InSc2N3 (P-3m1, no. 164), neutral vacancy on the N sublattice (site 4 of 4), 36-atom supercell, referenced to the pure elements
functional: PET-OMat-S (machine-learned potential)
formation energy: 1.19 eV

211 MAX phase vanadium aluminum carbide, neutral vacancy on the vanadium sublattice, 32-atom supercell, referenced to the pure elements
functional: DFT (PBEsol)
formation energy: 4.03 eV

PtTe (R-3m, no. 166), neutral native Pt interstitial, 28-atom supercell, Te-rich conditions
functional: r2SCAN meta-GGA
remark: doubtful: it includes the strain energy of another functional's geometry
formation energy: 1.63 eV

PbSiGe2 (R3m, no. 160), neutral vacancy on the Pb sublattice, 28-atom supercell, referenced to the pure elements
functional: PET-OMAD-S (machine-learned potential)
formation energy: 0.45 eV

W3MoSe8 (P-6m2), neutral Cu interstitial, 36-atom cell, from the pure elements
functional: PBE+D3(BJ)
formation energy: 1.96 eV

TiTaCo3Al3 (P-4m2), neutral Ti-on-Ta antisite, 32-atom cell, from the pure elements
functional: MACE-MPA-0 (machine-learned potential)
formation energy: -0.68 eV

Sc2Ge2Te5 (P-3m1), neutral Te vacancy (next to 3 Ge and 3 Sc), 36-atom cell, from the pure elements
functional: MACE-MPA-0 (machine-learned potential)
remark: doubtful: it includes the strain energy of another functional's geometry
formation energy: 2.17 eV

Cd3SSe2 (I-4m2, no. 119), neutral vacancy on the Cd sublattice (next to 4 Se), 30-atom supercell, referenced to the pure elements
functional: PET-OMat-S (machine-learned potential)
formation energy: 3.36 eV

In3P2As (P-3m1), neutral P interstitial, 24-atom cell, from the pure elements
functional: DFT (PBEsol)
remark: doubtful
formation energy: 1.08 eV

silicon diphosphide (Pbam, no. 55), neutral vacancy on the Si sublattice (site 2 of 2), 48-atom supercell, P-rich conditions
functional: SevenNet-0+D3(BJ) (machine-learned potential)
formation energy: 0.90 eV

silica (P6_322, no. 182), neutral Li interstitial, 36-atom supercell, Si-rich conditions
functional: DFT (PBEsol)
remark: doubtful: it includes the strain energy of another functional's geometry
formation energy: 1.68 eV

MoWS2Se2 (P3m1, no. 156), neutral S on the Mo site, 24-atom supercell, referenced to the pure elements
functional: SevenNet-0+D3(BJ) (machine-learned potential)
formation energy: 4.33 eV

C (Fd-3m), neutral H interstitial, 32-atom cell, from the pure elements
functional: DFT (PBE)
formation energy: 5.03 eV

Mo2S3Se (P3m1, no. 156), neutral native S interstitial, 24-atom supercell, referenced to the pure elements
functional: PBE+D3(BJ)
formation energy: 2.62 eV

Ga4SeS3 (P3m1, no. 156), neutral S on the Se site, 32-atom supercell, referenced to the pure elements
functional: PBE+D3(BJ)
formation energy: -0.41 eV

K2PtCl6-type WRb2Cl6, neutral vacancy on the W sublattice, 36-atom supercell, referenced to the pure elements
functional: rSCAN
remark: doubtful: it includes the strain energy of another functional's geometry
formation energy: 3.19 eV

BiSb3Te6 (Cm), neutral Bi-on-Te antisite (site 2 of 6), 30-atom cell, from the pure elements
functional: PBE+D4
formation energy: 0.53 eV

Ti2Pt2GeSi (P-4m2), neutral Pt-on-Ge antisite, under -0.75% of biaxial strain in the (001) plane, 48-atom cell, from the pure elements
functional: r2SCAN meta-GGA
remark: doubtful: it includes the strain energy of another functional's geometry
formation energy: 2.45 eV

Pd5Sr (P6/mmm, no. 191), neutral O interstitial, 36-atom supercell, Pd-rich conditions
functional: vdW-DF-cx
remark: doubtful: it includes the strain energy of another functional's geometry
formation energy: -0.80 eV

Ni2PAs (P3m1, no. 156), neutral native Ni interstitial, 36-atom supercell, referenced to the pure elements
functional: DFT (PBEsol)
formation energy: 0.50 eV

Hf2S3Te (P3m1, no. 156), neutral O interstitial, 24-atom supercell, referenced to the pure elements
functional: PBE+D3(BJ)
formation energy: -1.44 eV

alpha-Sn (Fd-3m), neutral Sn interstitial, 32-atom cell, from the pure elements
functional: r2SCAN meta-GGA
formation energy: 2.47 eV

Zn2MgO3 (P3m1, no. 156), neutral vacancy on the O sublattice (site 5 of 6), 36-atom supercell, referenced to the pure elements
functional: revPBE
remark: doubtful: it includes the strain energy of another functional's geometry
formation energy: 3.19 eV

gallium phosphide (R-3m, no. 166), neutral H interstitial, 28-atom supercell, Ga-rich conditions
functional: AM05
remark: doubtful: it includes the strain energy of another functional's geometry
formation energy: 1.49 eV

GeBi3SbTe7 (P3m1, no. 156), neutral native Te interstitial, 36-atom supercell, referenced to the pure elements
functional: r²SCAN+rVV10
remark: doubtful
formation energy: 1.76 eV

SnAu (Cmcm, no. 63), neutral vacancy on the Au sublattice, -1.5% biaxial (11-20) strain, 32-atom supercell, Sn-rich conditions
functional: DFT (PBEsol)
formation energy: 0.07 eV

TiHf2S6, neutral vacancy on the Hf sublattice in a sheet, 36-atom supercell, referenced to the pure elements
functional: PET-OMat-S (machine-learned potential)
formation energy: 8.62 eV

wurtzite aluminum nitride, neutral native Al interstitial, 36-atom supercell, Al-rich conditions
functional: DFT (PBEsol)
formation energy: 9.66 eV

rutile MgF2 (P42/mnm), neutral Mg vacancy, under +1.5% of biaxial strain in the (001) plane, 24-atom cell, Mg-rich
functional: DFT (PBE)
formation energy: 12.61 eV

La4Ti5Te3O24 (P1), neutral O vacancy (site 22 of 24), 36-atom cell, from the pure elements
functional: MACE-MPA-0 (machine-learned potential)
formation energy: 2.26 eV

Ge6Si (C2/m, no. 12), neutral vacancy on the Ge sublattice (site 6 of 6), 56-atom supercell, Si-rich conditions
functional: PET-OMat-S (machine-learned potential)
formation energy: 2.41 eV

Nb2Ta2CN3 (P3m1, no. 156), neutral vacancy on the N sublattice (site 1 of 3), 32-atom supercell, referenced to the pure elements
functional: PET-OMAD-S (machine-learned potential)
formation energy: 2.47 eV